Calculated properties

Compound  Functional  Remark  Standard deviation over sites at the top of the valence band of the effective correlation energy U [eV]
self-trapped holes (a peroxide at charge +2) in amorphous In-Zn oxide (In:Zn = 5:1)  HSE06 (relaxed in HSE06)  a learned potential made the glass; not checked against measurements, and a related check on crystals missed  0.81